Simulation summary

Calculations on AlIn2N6Sc3 [No. 6] with HSE06 yield a computed band gap of 2.41 eV.
Calculations on TaW2N3 [R32] with PBEsol yield a mean density of states in a window of roughly ±0.2 eV centred on E_F of 0.454 states/eV per atom, a G_VRH of 204.8 GPa, an isotropic Young's modulus in the Voigt–Reuss–Hill (VRH) scheme of 522.9 GPa, a single-crystal elastic constant C11 of 677.2 GPa, a single-crystal elastic constant C12 of 206.5 GPa and a single-crystal elastic constant C13 of 245.2 GPa.
Calculations on Co2FeNi2 [No. 160] (ε_biax = -1.5% in the (0001) plane) with MACE-MPA-0 (machine-learned potential) yield a V/N of 10.9 Å3/atom.
Calculations on CsNaP2Zn2 [No. 99] with MACE-MPA-0 (machine-learned potential) yield a G_VRH of 10.51 GPa, an isotropic Young's modulus in the Voigt–Reuss–Hill (VRH) scheme of 28.15 GPa, a single-crystal elastic constant C11 of 73.55 GPa, a single-crystal elastic constant C12 of 19.81 GPa, a single-crystal elastic constant C13 of 18.68 GPa and a single-crystal elastic constant C33 of 28.56 GPa.
With OFR2, we obtain for CrHf2Pt [No. 123] a magnetization M of 0.16 μB/atom.
With PBEsol, we obtain for CuPdZr2 [No. 123] (uniaxial strain ∥ [110]: +1%) a mean density of states in a window of roughly ±0.2 eV centred on E_F of 1.054 states/eV per atom, an avg. Fermi velocity v_F of 3.508 10⁵ m/s, an E(ε) − E(0) of 0.496 meV per atom and an axial stress under uniaxial loading (tensile positive) of 0.876 GPa.
Calculations on Ge2O7Sc2 [No. 12] (in the Sc2Si2O7 lattice) with r2SCAN (remark: doubtful) yield a CBM effective mass of 0.55 m_e.
With PBEsol, we obtain for CsSeTl [No. 129] (remark: without LO-TO splitting) a highest phonon wavenumber at q = 0 (without LO–TO splitting) of 109 cm^-1.
Calculations on Nb5Ge [P-62m] with HSE06 yield a mean density of states in a window of roughly ±0.2 eV centred on E_F of 0.630 states/eV per atom.
Calculations on AgAuSn4 [No. 123] with r2SCAN-L yield a computed band gap of 0.00 eV.
Calculations on Ta7V [No. 47] with PBEsol yield a mean density of states in a window of roughly ±0.2 eV centred on E_F of 1.404 states/eV per atom.
With GLLB-SC, we obtain for SrPbCl6 [R-3] a CBM effective mass of 1.32 m_e.
Calculations on BiNNiO [No. 129] with r2SCAN yield a V/N of 13.5 Å3/atom.
With HSE06, we obtain for Ta15Co [Cmmm] a mean density of states in a window of roughly ±0.4 eV centred on E_F of 0.887 states/eV per atom.
Calculations on FeNiSi [No. 194] with PET-OMat-S (machine-learned potential) yield a min. optical phonon freq. at Γ (imag. as negative) of -100.4 cm^-1.
Calculations on AuLa2Ni2 [No. 65] (ε_biax = -0.8% in the (001) plane) with MACE-MPA-0 (machine-learned potential) yield a V/N of 21.8 Å3/atom.
With PBEsol, we obtain for CoFe5Pd4 [No. 65] a magnetization M of 1.71 μB/atom.
With r2SCAN, we obtain for CoGeMg [No. 129] a formation energy per atom of -0.22 eV/atom.
With HSE06+D3, we obtain for C12H10I2CdN2O4 [No. 2] a computed band gap of 2.57 eV.
Calculations on N2NbTi [No. 166] with r2SCAN yield a V/N of 10.1 Å3/atom.
With PBEsol, we obtain for CrGaRu2Zn [No. 59] a mean density of states in a window of roughly ±0.4 eV centred on E_F of 0.547 states/eV per atom, a spin polarization near the Fermi level of 45.13 % and a largest atomic spin magnetic moment of 1.256 μB.
With PBEsol, we obtain for LaAuGa6 [P4/mmm] a formation energy per atom of -0.46 eV/atom.
With optB86b-vdW, we obtain for CsCdCoH6 [P312] (at 3 GPa) a CBM effective mass of 1.07 m_e.
Calculations on Bi2PbS4 [No. 166] (-3% (0001) biaxial strain, out-of-plane dimension fixed) with evGW@r2SCAN yield a computed lowest direct band-gap energy E_dir of 1.126 eV.